DFT results

HSE gives ZnInAsTe(01-18) [R3m, No. 160] (outermost layer half a plane of InAs, subsurface ZnTe, from the bulk band edges) a valence band maximum below the vacuum level of 5.4 eV. r²SCAN predicts that Zr2NiAl3(0001) [R-3m, No. 166] (outermost layer 3 Al, subsurface Zr) has a work function Φ of 4.6 eV. r²SCAN predicts that Nb6Ni16Si7 G phase(100) (outermost layer half a plane of Si, subsurface Nb) has a mean tensile surface stress (τ_11 + τ_22)/2 of 1.6 N/m. r2SCAN with HSE06 band edges gives the hydrogen interstitial (H_i) in Li6NBr3 [Ibca, No. 73] (growth conditions giving the lowest defect formation energy) a formation energy at the VBM for charge state +1 of -1.83 eV and a formation energy at the VBM for charge state -1 of 3.21 eV. r2SCAN+rVV10 predicts that inverse perovskite Ba3GeO(001) [Pnma, No. 62] (outermost layer 2 Ba, subsurface Ba) has a calculated E_gap at the surface of 0.28 eV. r2SCAN+rVV10 gives In2Se3(110) [Cc, No. 9] (outermost layer Se, subsurface Se and In and, on the other side, outermost layer Se, subsurface In) an averaged surface energy E_surf of 0.55 J/m^2 and an azimuthally averaged mean surface stress (tensile > 0) of 0.2 N/m. r2SCAN+rVV10 predicts that C12H8Cl2N4Ni(001) [P21/c, No. 14] (outermost layer N, subsurface C, from the bulk band edges) has an E_vac − E_CBM of 4.9 eV. r²SCAN predicts that the (101) surface of Sr2FeMoO6 [I4/m] (ending in O over SrO, O and Mo) has a work function Φ of 3.6 eV. r²SCAN predicts that a random alloy of MoC0.233P0.767 [P-6m2] has a formation enthalpy of -0.5 eV per atom. HSE gives Sr2GaTaO6(110) [I4/m, No. 87] (outermost layer O, subsurface GaTaO2, from the bulk band edges) an E_vac − E_CBM of 1.5 eV. r2SCAN+U predicts that a neutral vacancy on the niobium sublattice (VNb) in columbite-type NiNb2O6 (niobium chemical potential at its upper limit) has an E_form of 14.1 eV. r2SCAN+rVV10 with HSE06 band edges gives interstitial cadmium (Cd_i) in CdS [P63mc, No. 186] (growth conditions giving the lowest defect formation energy) (remark: further charges may be stable) a formation energy at the VBM for charge state +2 of -1.39 eV, a formation energy at the VBM for charge state +1 of 0.37 eV and a formation energy at the VBM for charge state 0 of 2.36 eV.